Simulation summary

GaN (hexagonal, P63mc) with 2.78% Ge occupancy on the N site (1.2×10²¹ cm⁻³), periodic array of neutral dopants, at the undoped r2SCAN lattice, no spin-orbit coupling by HSE06 on r2SCAN geometries (remark: not checked against measurements) => ΔE on doping, lowest split VBM level (majority spin) -0.135 eV, spectral weight of the lowest component of the split valence band maximum in the majority-spin channel 76 %, ΔE$_{VBM}$ (doped − undoped, 2nd-lowest sublevel, maj. spin) 1.184 eV, spectral weight of the second-lowest-energy component of the split valence band maximum in the majority-spin channel 17 %
GaN (space group P6_3mc) doped with 6.1×10²⁰ cm⁻³ of Si replacing 1.39% of the Ga atoms, periodic array of neutral dopants, at the undoped r2SCAN lattice, no spin-orbit coupling by TASK on r2SCAN geometries (remark: not checked against measurements) => shift caused by doping in the lowest of the levels split from the top of the valence band -0.371 eV, SW of the lowest VBM sublevel 9 %, E$_v$(doped) − E$_v$(undoped) for the second-lowest sublevel of the split edge -0.003 eV, spectral weight of the second-lowest sublevel of the split valence band edge 89 %
beta-Ga$_2$O$_3$ (C2/m) containing 1.6×10²¹ hydrogen atoms per cubic centimeter in place of 2.78% of its oxygen atoms, periodic array of neutral dopants, site beside 3 Ga (1 of them tetrahedral), at the undoped r2SCAN lattice, site symmetry m, no spin-orbit coupling by HSE06 on r2SCAN geometries (remark: not checked against measurements; another form is close in energy, and other methods may prefer it) => shift caused by doping in the lowest of the levels split from the top of the valence band -0.081 eV, SW of the lowest VBM sublevel 31 %, E$_v$(doped) − E$_v$(undoped) for the second-lowest sublevel of the split edge -0.024 eV, spectral weight of the second-lowest sublevel of the split valence band edge 57 %
2H-MoS2 (P63/mmc) with P on 6.25% of the S sites (2.3×10²¹ cm⁻³), bulk layered crystal, periodic array of neutral dopants, at the undoped r2SCAN+rVV10 lattice, no spin-orbit coupling by LAK on r2SCAN+rVV10 geometries (remark: not checked against measurements) => shift caused by doping in the lowest of the levels split from the top of the valence band -0.630 eV, SW of the lowest VBM sublevel 14 %, E$_v$(doped) − E$_v$(undoped) for the second-lowest sublevel of the split edge 0.315 eV, spectral weight of the second-lowest sublevel of the split valence band edge 82 %
GaN (P63mc) with Ge on 1.39% of the Ga sites (6.1×10²⁰ cm⁻³), periodic array of neutral dopants, at the undoped r2SCAN lattice, no spin-orbit coupling by LAK on r2SCAN geometries (remark: not checked against measurements) => shift caused by doping in the lowest of the levels split from the top of the valence band -0.342 eV, SW of the lowest VBM sublevel 8 %, E$_v$(doped) − E$_v$(undoped) for the second-lowest sublevel of the split edge -0.004 eV, spectral weight of the second-lowest sublevel of the split valence band edge 91 %
4H-SiC (P63mc) doped with 7.6×10²⁰ cm⁻³ Ge (1.56% of the C sublattice), periodic array of neutral dopants, site beside 4 Si (quasi-cubic), at the undoped r2SCAN lattice, site symmetry 3m, no spin-orbit coupling by LAK on r2SCAN geometries (remark: not checked against measurements; another form is close in energy, and other methods may prefer it; the valence band edge is ill-defined) => shift caused by doping in the lowest of the levels split from the top of the valence band -0.173 eV, SW of the lowest VBM sublevel 63 %, E$_v$(doped) − E$_v$(undoped) for the second-lowest sublevel of the split edge 0.453 eV, spectral weight of the second-lowest sublevel of the split valence band edge 34 %
bulk SiGe (F-43m) in which 3.12% of the germanium sites are occupied by indium (impurity density 7.3×10²⁰ cm⁻³), ordered alloy, periodic array of neutral dopants, at the undoped r2SCAN lattice, no spin-orbit coupling by r²SCAN (remark: not checked against measurements) => shift caused by doping in the lowest of the levels split from the top of the valence band -0.817 eV, SW of the lowest VBM sublevel 8 %, E$_v$(doped) − E$_v$(undoped) for the second-lowest sublevel of the split edge 0.159 eV, spectral weight of the second-lowest sublevel of the split valence band edge 90 %
3C-SiC (space group F-43m) with 1.56% of the Si atoms replaced by Ga (7.6×10²⁰ cm⁻³), periodic array of neutral dopants, at the undoped r2SCAN lattice, no spin-orbit coupling by r²SCAN (remark: not checked against measurements) => shift caused by doping in the lowest of the levels split from the top of the valence band -0.300 eV, SW of the lowest VBM sublevel 17 %, E$_v$(doped) − E$_v$(undoped) for the second-lowest sublevel of the split edge 0.106 eV, spectral weight of the second-lowest sublevel of the split valence band edge 81 %
In2O3 (Ia-3) with Hf on 6.25% of the In sites (1.9×10²¹ cm⁻³), periodic array of neutral dopants, site beside 6 O, at the undoped r2SCAN lattice, site symmetry 2, no spin-orbit coupling by r²SCAN (remark: not checked against measurements; another form is close in energy, and other methods may prefer it) => shift caused by doping in the lowest of the levels split from the top of the valence band -0.148 eV, SW of the lowest VBM sublevel 33 %, E$_v$(doped) − E$_v$(undoped) for the second-lowest sublevel of the split edge -0.065 eV, spectral weight of the second-lowest sublevel of the split valence band edge 56 %
In$_2$O$_3$:Al (Ia-3, 6.25% of In sites, [Al] = 1.9×10²¹ cm⁻³), periodic array of neutral dopants, site beside 6 O, at the undoped r2SCAN lattice, site symmetry -3, no spin-orbit coupling by TASK on r2SCAN geometries (remark: not checked against measurements; another form is close in energy, and other methods may prefer it) => shift caused by doping in the lowest of the levels split from the top of the valence band -0.270 eV, SW of the lowest VBM sublevel 7 %, E$_v$(doped) − E$_v$(undoped) for the second-lowest sublevel of the split edge -0.056 eV, spectral weight of the second-lowest sublevel of the split valence band edge 9 %, shift on doping of the third-lowest level into which the valence band edge splits 0.083 eV, spectral weight of the third-lowest level into which the valence band edge splits 73 %
bulk InP (F-43m) in which 3.7% of the phosphorus sites are occupied by silicon (impurity density 7.3×10²⁰ cm⁻³), periodic array of neutral dopants, at the undoped r2SCAN+rVV10 lattice, no spin-orbit coupling by HSE06 on r2SCAN geometries (remark: not checked against measurements) => shift caused by doping in the lowest of the levels split from the top of the valence band -0.384 eV, SW of the lowest VBM sublevel 20 %, E$_v$(doped) − E$_v$(undoped) for the second-lowest sublevel of the split edge 0.239 eV, spectral weight of the second-lowest sublevel of the split valence band edge 79 %
tetragonal SnO$_2$ (P42/mnm) with 6.25% of the Sn atoms replaced by Si (1.7×10²¹ cm⁻³), periodic array of neutral dopants, at the undoped r2SCAN lattice, no spin-orbit coupling by r²SCAN (remark: not checked against measurements) => shift caused by doping in the lowest of the levels split from the top of the valence band -0.349 eV, SW of the lowest VBM sublevel 8 %, E$_v$(doped) − E$_v$(undoped) for the second-lowest sublevel of the split edge 0.190 eV, spectral weight of the second-lowest sublevel of the split valence band edge 87 %
bismuth-doped 4H-SiC (P6_3mc) containing 3.0×10²¹ cm⁻³ of substitutional Bi_C (6.25% of that sublattice), periodic array of neutral dopants, site beside 4 Si (hexagonal), at the undoped r2SCAN lattice, site symmetry 3m, no spin-orbit coupling by HSE06 on r2SCAN geometries (remark: not checked against measurements; another form is close in energy, and other methods may prefer it; the valence band edge is ill-defined) => ΔE on doping, lowest split VBM level (majority spin) -0.401 eV, spectral weight of the lowest component of the split valence band maximum in the majority-spin channel 67 %, ΔE$_{VBM}$ (doped − undoped, 2nd-lowest sublevel, maj. spin) 2.373 eV, spectral weight of the second-lowest-energy component of the split valence band maximum in the majority-spin channel 20 %
bulk InP (F-43m) in which 3.7% of the phosphorus sites are occupied by germanium (impurity density 7.3×10²⁰ cm⁻³), periodic array of neutral dopants, at the undoped r2SCAN+rVV10 lattice, no spin-orbit coupling by r²SCAN (remark: not checked against measurements) => shift caused by doping in the lowest of the levels split from the top of the valence band -0.341 eV, SW of the lowest VBM sublevel 25 %, E$_v$(doped) − E$_v$(undoped) for the second-lowest sublevel of the split edge 0.238 eV, spectral weight of the second-lowest sublevel of the split valence band edge 74 %
tetragonal SnO$_2$ (P42/mnm) with 3.12% of the O atoms replaced by Br (1.7×10²¹ cm⁻³), periodic array of neutral dopants, at the undoped r2SCAN lattice, site symmetry m, no spin-orbit coupling by TASK on r2SCAN geometries (remark: not checked against measurements; another form is close in energy, and other methods may prefer it) => shift caused by doping in the lowest of the levels split from the top of the valence band -0.539 eV, SW of the lowest VBM sublevel 7 %, E$_v$(doped) − E$_v$(undoped) for the second-lowest sublevel of the split edge -0.015 eV, spectral weight of the second-lowest sublevel of the split valence band edge 81 %
crystalline SiGe (F-43m) containing 6.25 N_Ge impurities per hundred Ge sites (1.5×10²¹ cm⁻³), ordered alloy, periodic array of neutral dopants, at the undoped r2SCAN lattice, site symmetry 3m, no spin-orbit coupling by r²SCAN (remark: not checked against measurements; another form is close in energy, and other methods may prefer it) => doping-induced energy shift of the lowest VBM sublevel, minority spin -0.153 eV, minority-spin spectral weight of the lowest VBM sublevel 54 %, minority-spin VB edge shift (doped − undoped), second-lowest split level -0.071 eV, minority-spin spectral weight carried by the second-lowest level arising from the splitting of the valence band maximum (VBM) 22 %
ZnO (hexagonal, P63mc) with 6.25% Ti occupancy on the Zn site (2.6×10²¹ cm⁻³), periodic array of neutral dopants, at the undoped r2SCAN lattice, no spin-orbit coupling by LAK on r2SCAN geometries (remark: not checked against measurements; dopant states pin the Fermi level, so the carrier count is an estimate) => ΔE on doping, lowest split VBM level (majority spin) -0.610 eV, spectral weight of the lowest component of the split valence band maximum in the majority-spin channel 8 %, ΔE$_{VBM}$ (doped − undoped, 2nd-lowest sublevel, maj. spin) -0.023 eV, spectral weight of the second-lowest-energy component of the split valence band maximum in the majority-spin channel 73 %
germanium-doped 4H-SiC (P6_3mc) containing 3.0×10²¹ cm⁻³ of substitutional Ge_C (6.25% of that sublattice), periodic array of neutral dopants, site beside 4 Si (hexagonal), at the undoped r2SCAN lattice, site symmetry 3m, no spin-orbit coupling by HSE06 on r2SCAN geometries (remark: not checked against measurements; another form is close in energy, and other methods may prefer it; the valence band edge is ill-defined) => shift caused by doping in the lowest of the levels split from the top of the valence band -0.343 eV, SW of the lowest VBM sublevel 63 %, E$_v$(doped) − E$_v$(undoped) for the second-lowest sublevel of the split edge 1.570 eV, spectral weight of the second-lowest sublevel of the split valence band edge 30 %
ZnO (space group P6_3mc) doped with 5.9×10²⁰ cm⁻³ of Si replacing 1.39% of the Zn atoms, periodic array of neutral dopants, at the undoped r2SCAN lattice, no spin-orbit coupling by r²SCAN (remark: not checked against measurements) => shift caused by doping in the lowest of the levels split from the top of the valence band -0.309 eV, SW of the lowest VBM sublevel 17 %, E$_v$(doped) − E$_v$(undoped) for the second-lowest sublevel of the split edge 0.055 eV, spectral weight of the second-lowest sublevel of the split valence band edge 73 %
crystalline SiGe (F-43m) containing 6.25 Tl_Ge impurities per hundred Ge sites (1.5×10²¹ cm⁻³), ordered alloy, periodic array of neutral dopants, at the undoped r2SCAN lattice, no spin-orbit coupling by r²SCAN (remark: not checked against measurements) => shift caused by doping in the lowest of the levels split from the top of the valence band -0.934 eV, SW of the lowest VBM sublevel 12 %, E$_v$(doped) − E$_v$(undoped) for the second-lowest sublevel of the split edge 0.306 eV, spectral weight of the second-lowest sublevel of the split valence band edge 85 %
GaN (hexagonal, P63mc) with 2.78% Si occupancy on the N site (1.2×10²¹ cm⁻³), periodic array of neutral dopants, at the undoped r2SCAN lattice, no spin-orbit coupling by LAK on r2SCAN geometries (remark: not checked against measurements; the valence band edge is ill-defined) => ΔE on doping, lowest split VBM level (majority spin) -0.136 eV, spectral weight of the lowest component of the split valence band maximum in the majority-spin channel 73 %, ΔE$_{VBM}$ (doped − undoped, 2nd-lowest sublevel, maj. spin) 0.945 eV, spectral weight of the second-lowest-energy component of the split valence band maximum in the majority-spin channel 20 %
bulk InP (F-43m) in which 1.56% of the phosphorus sites are occupied by bismuth (impurity density 3.1×10²⁰ cm⁻³), periodic array of neutral dopants, at the undoped r2SCAN+rVV10 lattice, no spin-orbit coupling by LAK on r2SCAN geometries (remark: not checked against measurements) => shift caused by doping in the lowest of the levels split from the top of the valence band -0.240 eV, SW of the lowest VBM sublevel 22 %, E$_v$(doped) − E$_v$(undoped) for the second-lowest sublevel of the split edge 0.110 eV, spectral weight of the second-lowest sublevel of the split valence band edge 76 %
R3m InGaZnO$_4$ with 2.78% of the O atoms replaced by Se (1.4×10²¹ cm⁻³), crystal with Ga and Zn in separate layers, periodic array of neutral dopants, site beside 1 Ga and 3 Zn, at the undoped r2SCAN lattice, site symmetry m, no spin-orbit coupling by LAK on r2SCAN geometries (remark: not checked against measurements; another form is close in energy, and other methods may prefer it; the valence band edge is ill-defined) => shift caused by doping in the lowest of the levels split from the top of the valence band -0.272 eV, SW of the lowest VBM sublevel 47 %, E$_v$(doped) − E$_v$(undoped) for the second-lowest sublevel of the split edge 0.473 eV, spectral weight of the second-lowest sublevel of the split valence band edge 37 %
SnO$_2$ (P42/mnm) doped on the Sn site at an atomic ratio Si/(Si + Sn) = 3.12% (8.6×10²⁰ cm⁻³), periodic array of neutral dopants, at the undoped r2SCAN lattice, no spin-orbit coupling by LAK on r2SCAN geometries (remark: not checked against measurements) => shift caused by doping in the lowest of the levels split from the top of the valence band -0.185 eV, SW of the lowest VBM sublevel 17 %, E$_v$(doped) − E$_v$(undoped) for the second-lowest sublevel of the split edge 0.129 eV, spectral weight of the second-lowest sublevel of the split valence band edge 80 %